Simulation summary

formula	space group	system	theory	remark	result
atomic H on Si-terminated tetragonal WSi2(112) with 9.6 H per nm² preadsorbed	-	slab area 1.24 × 10⁻¹⁴ cm² per cell	rev-vdW-DF2	the layer rearranges into a higher form than its reference, and a lower one may exist	net Bader charge on the adsorbate -0.30 e; work function change on adsorption -0.13 eV; highest harmonic wavenumber of the adsorbate 1831 cm-1
AlTiN2	I41/amd	Pd diffusing by the vacancy mechanism, ordered alloy, substitutional on the N site, paired with a N vacancy	optB86b-vdW on r2SCAN geometries	the same calculation in r2SCAN missed its lab check; diffusion in real samples may be far faster	activation energy of diffusion with equilibrium vacancies (against N2) 6.53 eV
Si2CN4	Aea2	Au_Si	DFT (r2SCAN)	the spin is unsure	unpaired electrons (charge +2) 1; unpaired electrons (charge +1) 0.0; unpaired electrons (charge 0) 1; unpaired electrons (charge -2) 1; unpaired electrons (charge -3) 0.0
clean Cu(100)	-	ordered monolayer of the sulfonic acid C6H6O3S (R-SO3H → RSO3* + ½ H2, R = phenyl), 3.94 × 10¹⁴ molecules/cm², 2 per cell	optB88-vdW on rev-vdW-DF2 geometries	not checked against measurements; noisy by about 0.05 eV	work function of the uncoated surface 4.83 eV